[scalar-relativistic PBE0] isolated neutral Ru–Lu atom pair, lowest-lying state found, measured from the free-atom dissociation limit (remark: not checked against measurements): interaction energy at a separation of 1.4 Å = 23.39 eV, interaction energy at a separation of 1.5 Å = 12.04 eV, interaction energy at a separation of 1.6 Å = 5.238 eV, interaction energy at a separation of 1.8 Å = -0.790 eV, interaction energy at a separation of 2 Å = -3.000 eV